First-principles data

With r2SCAN, we obtain for an interstitial O2 molecule in amorphous InGaZnO4 (cooled at 3 K/ps) (charge -2, as a peroxide ion, with O bonded to Zn at 2.19 Å, Zn at 2.22 Å, and O bonded to Ga at 2.03 Å, Ga at 2.04 Å, Zn at 2.32 Å) (remark: a learned potential made the glass) an interatomic distance in the O–O bond of 1.491 Å, a harmonic wavenumber of the highest localised defect vibration (host immobilised) of 839 cm^-1 and a mean q_Bader of that O of -0.71 e.